- V-doped Cu Σ5 (310)[001] symmetric tilt grain boundary (fcc), preferred segregation site, areal solute density 1/0.81 nm⁻²: DFT (r2SCAN) closest V-Cu separation at the solute atom 2.65 angstrom, Bader charge of the V solute 1.07 e, Hirshfeld spin moment of the V solute 2.43 μ_B, V solute Voronoi volume 14.7 Å^3